{"formula": "missing O atom near the interface of amorphous ZrO2 with amorphous Al2O3", "case": "1.9 Å into the amorphous Al2O3 from interface 1, at a site bonded to 3 Al, Fermi level at the VBM of amorphous ZrO2, against O2 molecules", "xc": "HISS", "remark": "one site in one model; includes a wider rearrangement of the stack; not checked against measurements", "defect formation energy in charge state +1 [eV]": 3.19}